First-principles data

| Formula | Symmetry | Case | Functional | Total spin moment per cell [μB] | Largest on-site spin moment [μB] |
|---|---|---|---|---|---|
| GeSi3O8 | C2 | Sb-on-Si substitution (SbSi) (site 1 of 2), 1 in every 12 substituted | r2SCAN | 1 | 0.203 |